At the r2SCAN level, Sc₄Rh₅Zn (P4/mmm, No. 123) shows a free-carrier plasma frequency of 4.06 eV, a √⟨v_F²⟩ of 6.25 ×10⁵ m/s, a product of electrical resistivity ρ and carrier mean free path λ of 20.3 ×10⁻¹⁶ Ω m², a minimum plasma energy ħω_p of 3.91 eV, a maximum Drude plasma frequency of 4.35 eV and a ρλ along the most favorable axis of 18.1 ×10⁻¹⁶ Ω m².
According to r2SCAN, MoNi₄Pd₂ (P1, No. 1) has a first-neighbor distance r(Ni–Ni) of 2.45 Å, a d_NN(Mo–Ni) of 2.47 Å and a d_NN(Ni–Pd) of 2.53 Å.
According to r2SCAN, Y₂Co₅B₄ (Fmmm, No. 69) has an elastic stiffness constant C11 of 388 GPa, an elastic stiffness constant C12 of 98.6 GPa, an elastic stiffness constant C13 of 117 GPa, an elastic stiffness constant C22 of 271 GPa, an elastic stiffness constant C23 of 151 GPa and an elastic stiffness constant C33 of 353 GPa.
According to r2SCAN, ordered Ba₂.₅Sr₀.₅Zn₂ (P4/mmm, No. 123) has an average QTAIM charge of Ba of 0.96 e, an average QTAIM charge of Sr of -0.17 e and an average QTAIM charge of Zn of -1.16 e.
According to r²SCAN+rVV10, LaSnOSe₂ (P4/nmm, No. 129) has a calculated band-gap energy of 0.0 eV.
At the r2SCAN level, Y₂IrGa (P4/mmm, No. 123) shows a Fermi-level density of states g(E_F) in the presence of SOC of 0.45 per eV per atom.
At the r2SCAN level, HfCo₄Ru (F4̄3m, No. 216) shows a R(450 nm) of 56 %, a R(550 nm) of 54 %, a R(633 nm) of 61 % and a R(650 nm) of 62 %.
According to r²SCAN+U, CuMgMn₃O₈ (C2/m, No. 12) has a magnetic moment of 0.6 μB per atom.
At the r2SCAN level, Ti₃RuSe₆ (R3̄, No. 148) shows a formation enthalpy of -1.1 eV/atom.
According to r²SCAN+SOC, Sr2InRuO6 (C2/m) has a magnetocrystalline anisotropy coefficient of 0.17 MJ/m³ and a magnetic anisotropy energy (MAE) of 0.14 meV per magnetic atom.
At the r²SCAN+rVV10 level, LiBa₃US₆ (R3̄c, No. 167) shows a volume of 27 Å^3/atom.
According to r2SCAN, ZnSbF₆ (R3̄, No. 148) has a worst-axis resistivity scaling figure of merit ρ_0 × λ of 37.3 ×10⁻¹⁶ Ω m².
At the HSE06 level, Ge₅As₂Te₈ (P3̄m1, No. 164) shows a calculated smallest direct gap of 0.35 eV, a calculated SOC-corrected band gap of 0.10 eV and a calculated smallest same-k valence-to-conduction gap with SOC of 0.10 eV.
According to r2SCAN, EuAg5In (Pnma) has a CIE L* of 86, an a* value of 2, a yellowness (b*) of 2 and a C* of 3.
At the r²SCAN+SOC level, AgIn(HPO₄)₂ (P2₁/c, No. 14) shows a r2SCAN band gap with spin-orbit coupling of 3.00 eV.
According to r²SCAN+rVV10, In2SnAs3 (Imm2) has a free-carrier plasma frequency of 3.61 eV, a √⟨v_F²⟩ of 8.46 ×10⁵ m/s, a product of electrical resistivity ρ and carrier mean free path λ of 34.1 ×10⁻¹⁶ Ω m², a minimum plasma energy ħω_p of 1.34 eV, a maximum Drude plasma frequency of 5.84 eV and a ρλ along the most favorable axis of 14.2 ×10⁻¹⁶ Ω m².